At the HISS level, Y_{Hf}–V_{O} in monoclinic HfO2 (on the O site with 3 Hf neighbours at a mean 2.08 Å, net spin 0 μB at charge +1 and 1 μB at charge 0, in a metastable form at charge 0) (remark: this method missed its lab check) shows a (+1/0) CTL above the VBM of 4.54 eV and a (+1/0) CTL below the CBM of 2.04 eV. According to r2SCAN on HSE06 geometries, O_{P}–Si_{Ga} in GaP (gallium phosphide) (charge +1, spin 1/2, about Cs symmetry, nucleus: Ga with 4 P at 2.36 to 2.38 Å, 3.8 Å from the atom with the most spin, mean of 2 alike) (remark: this charge is never the stable one) has an integrated spin magnetization in the atom's Voronoi volume of 0.012 electrons. According to HSE, Bi_{Si} in sinoite (Si2N2O) (charge 0, spin 1/2, about C1 symmetry, nucleus: N with 2 Si at 1.70 to 1.71 Å and 1 Bi at 2.10 Å, 3.35 Å from the atom with the most spin) has a ¹⁴N HFC principal value Aii (lowest in magnitude) of 14.7 MHz, a ¹⁴N A-tensor eigenvalue of intermediate magnitude of 14.8 MHz, a ¹⁴N hyperfine A-tensor eigenvalue with the largest absolute value of 29.4 MHz and a core spin-polarisation contribution to the ¹⁴N Fermi contact term of -4.40 MHz. At the LAK on r2SCAN geometries level, an O atom (bonded to 4 In; 3.49 Å from the defect) at an O vacancy (charge +2; the missing O was bonded to 2 In and 2 Zn; nearest metals Zn at 2.2 Å, In at 2.5 Å, Zn at 2.6 Å, In at 2.7 Å and Zn at 3.6 Å) in amorphous 3:1:1 indium-gallium-zinc oxide (remark: such values missed their lab check; a learned potential made the glass) shows an electric quadrupole coupling constant C_Q of the O-17 nucleus of 3.31 MHz.